crystal, space group, case, functional, remark, work function [eV]
Fe3PtNi2, "C2/m, no. 12", "(100)-oriented surface, 7.7 Å thick", DFT-PBEsol, -, 4.28
Ta2V2TeSe7, -, sheet, DFT-PBEsol, doubtful, 4.89
Ta2Co, "I4/mcm, no. 140", "(101)-oriented surface, 7.7 Å thick", DFT (r2SCAN), -, 4.32
NbW3TeS3Se4, -, sheet, DFT (LDA), doubtful, 5.75
Ti, -, "(10-10) film, approximately 10 Å thick", DFT-PBEsol, -, 3.93
Ti3CN2, "Immm, no. 71", "(001)-oriented surface, 18.0 Å thick", DFT (r2SCAN), -, 2.83
HfZrSi2, Pmc21, "(010) surface, 5.3 Å film", DFT-PBE, -, 3.97
HfTiSi4, Amm2, "(010) surface, 5.4 Å film", DFT-PBEsol, -, 4.55
Ru3RhCo2Al6, "P2/m, no. 10", "(100)-oriented surface, 6.2 Å thick", DFT-PBE, -, 4.56
CsCl-type RuSi, -, "(110)-oriented surface, 4.1 Å thick", DFT-PBEsol, -, 4.86
B2 PtAl, -, "(110)-oriented surface, 8.7 Å thick", DFT-PBEsol, -, 4.81
In2GaTe2Se, P3m1, "(11-20) surface, 6.3 Å film", DFT-PBEsol, -, 4.61
Ag, -, "(0001) film, about 10 Å thick, with Al for the outermost Ag", DFT (r2SCAN), -, 4.18
monoclinic WP2, -, "(100)-oriented surface, 14.8 Å thick", PW91, -, 4.54
ScTaC2, "R-3m, no. 166", "(11-20)-oriented surface, 6.3 Å thick", RPBE, -, 3.04
TiSi, -, "(100) film, about 11 Å thick, with tantalum in place of the outermost titanium", LDA+SOC, -, 4.19